We ran r²SCAN ΔSCF on r²SCAN+rVV10 geometries on a surface O atom (bonded to H, and to Si of the adsorbate; accepting an H bond from O, donating an H bond to O; 0.8 Å above the adsorbate-free surface's top heavy atom) beside reacted SiCl2 (turned into Cl2HOSi (with OH from the slab, on Si)) on (101)-oriented α-cristobalite SiO2 with a single-silanol surface concentration of 4.9 × 10¹⁴ cm⁻² (coverage = 0.61/nm2) (remark: its lab check passed, but had no case like this; other products may be lower) and found that its EB(O 1s) (adsorbate-free surface E_vac = 0, calibrated to one experimental line) is 538.23 eV, its binding energy offset of the oxygen 1s photoemission peak from the substrate's own peak is 0.26 eV, its initial-state contribution to the O 1s core-level shift relative to the substrate peak is 0.19 eV and its screening component of the substrate-referenced oxygen 1s binding-energy shift is 0.07 eV.
We ran HSE06 ΔSCF on r²SCAN+rVV10 geometries on a surface O atom (bonded to 2 Hf, and to Si of the adsorbate; 0.1 Å above the adsorbate-free surface's top heavy atom) beside reacted SiH2(NHtBu)2 (split into C4H12NSi (on Hf and O) and C4H10N (on Hf)) on clean m-HfO2(-111) (coverage = 0.76/nm2) (remark: its lab check passed, but had no case like this; other products may be lower) and found that its EB(O 1s) (adsorbate-free surface E_vac = 0, calibrated to one experimental line) is 536.60 eV and its binding energy offset of the oxygen 1s photoemission peak from the substrate's own peak is 1.12 eV.
We ran HSE06 ΔSCF on r²SCAN+rVV10 geometries on a surface O atom (bonded to Ga, and to Si of the adsorbate; 0.2 Å above the adsorbate-free surface's top heavy atom) beside reacted SiH4 (split into SiH3 (on O) and H (on Ga)) on bare non-crystalline InGaZnO4 (coverage = 0.86/nm2) (remark: its lab check passed, but had no case like this; one small patch, and a learned potential made the glass; other products may be lower) and found that its EB(O 1s) (adsorbate-free surface E_vac = 0, calibrated to one experimental line) is 536.41 eV and its binding energy offset of the oxygen 1s photoemission peak from the substrate's own peak is 0.37 eV.
We ran r²SCAN ΔSCF on r²SCAN+rVV10 geometries on an O atom (bonded to C) of intact adsorbed CO on amorphous Al2O3 surface at a coverage of 7.2 F atoms per nm² (coverage = 0.90/nm2) (remark: its lab check passed, but had no case like this; one small patch, and a learned potential made the glass; the surface is metastable, as it has a lower form; less sure, as electrons probably drifted into a level that the hole pulls down) and found that its EB(O 1s) (adsorbate-free surface E_vac = 0, calibrated to one experimental line) is 542.79 eV, its binding energy offset of the oxygen 1s photoemission peak from the substrate's own peak is 5.07 eV and its screening component of the substrate-referenced oxygen 1s binding-energy shift is 1.01 eV.
When a surface O atom (bonded to H and 2 Ir; donating an H bond to O; 0.4 Å above the adsorbate-free surface's top heavy atom) beside reacted CF3COOH (split into C2F3O2 (on Ir) and H (on O)) on Ir(111)-(2×2)-O (θ = 1/4, fcc sites) (coverage = 0.98/nm2) is calculated with r²SCAN ΔSCF on r²SCAN+rVV10 geometries (remark: its lab check passed, but had no case like this; other products may be lower), the O 1s core-level binding energy relative to EF (calibrated against one experimental peak) is 530.57 eV.
We ran RPBE ΔSCF on r²SCAN+rVV10 geometries on a surface O atom (bonded to 3 Mo, and to Mo of the adsorbate; 0.1 Å above the adsorbate-free surface's top heavy atom) beside intact adsorbed MoO2Cl2 on (110) surface of molybdenum with a 2×1 superstructure of oxygen in threefold hollows at half-monolayer coverage (coverage = 0.89/nm2) (remark: its lab check passed, but had no case like this; partly dissociated, with a bond stretched by over 18%) and found that its O 1s core-level binding energy relative to EF (calibrated against one experimental peak) is 530.85 eV.